DFT results

| Compound | Space group | Method | Result |
|---|---|---|---|
| TaNb2Mn | I4/mmm | DFT (r2SCAN) | Mn quadrupolar coupling constant C$_Q$ (absolute value) 26.3 MHz; highest nuclear quadrupole resonance frequency of manganese 7.88 MHz |
| Sc4Bi3Sb | P2/c | r2SCAN+rVV10 | DOS at E$_F$ with SOC 0.16 per eV per atom |
| BaCuMnTe$_3$ | Cmcm, orthorhombic | hybrid DFT (HSE06) | calculated band gap E$_g$ 0.0 eV |
| Ba2Ni2ClF7 | P21/m | r2SCAN+U shifted to the HSE06 gap | refractive index at 589 nm normal to the bc plane 1.61; n$_b$(589 nm) 1.62; refractive index along the c axis at 589 nm 1.66 |
| CoMnFe(PO$_4$)$_3$ | Pm, monoclinic | r2SCAN+U | magnetisation μ$_{0M}$ 0.028 T |
| HfCo$_4$Sn$_6$ | I-42m, tetragonal | DFT (r2SCAN) | Co atomic magnetic moment μ(Co) 0.22 Bohr magnetons |
| CsCaAsS$_4$ | P2$_1$/m, monoclinic | r2SCAN+rVV10 | principal EFG component V$_{zz}$ at the Cs site 6.28 ×10²¹ V/m²; asymmetry parameter η of the Cs EFG tensor 0.31; Cs quadrupolar coupling constant C$_Q$ (absolute value) 0.521 MHz; highest nuclear quadrupole resonance frequency of cesium 0.111 MHz; principal EFG component V$_{zz}$ at the Ca site 1.67 ×10²¹ V/m²; asymmetry parameter η of the Ca EFG tensor 0.88 |
| La$_2$ScRh$_4$Sn$_3$ | P-4m2, tetragonal | DFT (r2SCAN) | volume-normalized absorption cross section of a small nanosphere in water (400–700 nm) 15 μm²/μm³; volume-normalized absorption cross section of a small nanosphere in water (700–1350 nm) 6.8 μm²/μm³ |